formula & space group & theory & remark & ΔH_mix relative to SrAlSiH (P3m1) and BaAlSiH (P3m1) [meV/atom] \\
\hline
Ba2SrAl3Si3H3 & R3 & r2SCAN & doubtful: it includes the strain energy of another functional's geometry & 3.074 \\